Formula	Symmetry	Functional	Theoretical Eg [eV]
Zn₅Mg₂S₇	R3m	HISS	4.05